amorphous GaZnO_x (Ga/Zn = 5/1), Ga atom (bonded to 4 O; 3.08 Å from the defect) at an O vacancy (charge 0; the missing O was bonded to 2 Ga and 1 Zn; nearest metals Ga at 1.2 Å, Ga at 1.6 Å, Zn at 2.5 Å, Ga at 3.1 Å and Ga at 3.3 Å) by DFT-r2SCAN (remark: such values missed their lab check; a learned potential made the glass) -> gallium-71 quadrupolar coupling C_Q -15.0 MHz, ηQ 0.71
InGaZnO₄ in a low-density amorphous state at 5.53 g/cm³, Ga atom (with a share of the trapped electrons; neighbours O at 1.87, 1.91 and 1.92 Å; nearest metal Zn at 2.49 Å; 1.89 Å from the defect) at an O vacancy holding one H (charge -1; as H on metal; the missing O was bonded to 1 Ga and 2 Zn; nearest metals Zn at 1.2 Å, Zn at 1.8 Å, Ga at 1.9 Å, Zn at 3.3 Å and Ga at 3.8 Å) by HSE06 on r2SCAN geometries (remark: such values missed their lab check; a learned potential made the glass; it may ionize in a larger cell; metals trap two of the electrons, and in HSE06 such forms are almost never as stable as charge +1) -> gallium-71 quadrupolar coupling C_Q -21.3 MHz, ηQ 0.21
amorphous mixed oxide of indium, gallium and zinc in the atomic proportions 1:4:1, Ga atom (bonded to 4 O; 2.66 Å from the defect) at an O vacancy holding two H (charge +2; as one H on metal and a hydroxyl; the missing O was bonded to 1 In, 1 Ga and 1 Zn; nearest metals Ga at 2.1 Å, Zn at 2.2 Å, In at 2.7 Å, Ga at 2.8 Å and Zn at 3.1 Å) by HSE06 on r2SCAN geometries (remark: such values missed their lab check; a learned potential made the glass) -> gallium-71 quadrupolar coupling C_Q 27.3 MHz
amorphous mixed oxide of indium, gallium and zinc in the atomic proportions 1:1:4, Ga atom (bonded to 5 O at 1.88 to 2.10 Å), quenched structure 6, no defects by r2SCAN with semicore states (remark: such values missed their lab check; a learned potential made the glass) -> gallium-71 quadrupolar coupling C_Q -8.0 MHz
amorphous In-Ga-Zn oxide (In:Ga:Zn = 2:3:1), Ga atom (bonded to 5 O; to 6 O without the defect; 2.20 Å from the defect) at an O vacancy (charge 0; the missing O was bonded to 2 In and 2 Ga; nearest metals Ga at 1.6 Å, In at 2.0 Å, In at 2.2 Å, Ga at 2.2 Å and Zn at 3.5 Å) by HSE06 on r2SCAN geometries (remark: such values missed their lab check; a learned potential made the glass) -> gallium-71 quadrupolar coupling C_Q 18.3 MHz
amorphous mixed oxide of indium, gallium and zinc in the atomic proportions 3:1:1, Ga atom (bonded to 5 O at 1.89 to 2.08 Å), quenched structure 7, no defects by LAK on r2SCAN geometries (remark: such values missed their lab check; a learned potential made the glass) -> gallium-71 quadrupolar coupling C_Q 8.7 MHz
amorphous GaZnO_x (Ga/Zn = 2/1), Ga atom (bonded to 4 O; 2.06 Å from the defect) at an O vacancy (charge +2; the missing O was bonded to 3 Ga; nearest metals Ga at 1.9 Å, Ga at 1.9 Å, Ga at 2.1 Å, Ga at 3.2 Å and Zn at 3.5 Å) by HSE06 on r2SCAN geometries (remark: such values missed their lab check; a learned potential made the glass; includes a lasting rearrangement of the glass; the sign means little, as η is near 1) -> gallium-71 quadrupolar coupling C_Q -19.4 MHz
amorphous InGaO_x (In/Ga = 1/5), Ga atom (bonded to 5 O; to 4 O without the defect; 3.97 Å from the defect) at interstitial H (charge -1; as a hydroxyl; nearest metals Ga at 2.2 Å, In at 2.6 Å, Ga at 2.8 Å, Ga at 2.8 Å and Ga at 3.1 Å) by LAK on r2SCAN geometries (remark: such values missed their lab check; a learned potential made the glass; metals trap two of the electrons, and in HSE06 such forms are almost never as stable as charge +1; includes a lasting rearrangement of the glass) -> gallium-71 quadrupolar coupling C_Q 10.0 MHz